First-principles data

When Sb substituting for Ge (site 2 of 2) in tetragonal Mg3In2Ge3N8 (P-4) (1 in 6) is calculated with vdW-DF3-opt1, the calculated widest DOS gap near the Fermi level E_F is 0.897 eV and the calculated occupied-unoccupied gap is 0.000 eV.